First-principles data

Pd3Se [Cmcm], (100) face, d_slab = 7.7 Å
functional: PBEsol
density of electronic states g(E) within roughly 0.2 eV on either side of the Fermi level: 0.575 states/eV per atom

Ge3Y [Cmcm], (110) face, d_slab = 7.8 Å
functional: r2SCAN
density of electronic states g(E) within roughly 0.2 eV on either side of the Fermi level: 0.527 states/eV per atom